Q: What does AM05 give for Fe8CuNi3 (P-3m1)?
A: The density of states within about 0.4 eV of the Fermi level is 1.124 states/eV per atom, the spin polarisation near the Fermi level is -31.43 % and the largest spin moment on one atom is 2.464 μB.

Task: estimate the PBE0@PBE result for InAl2P3 (P3m1).
Answer: calculated smallest direct gap 3.561 eV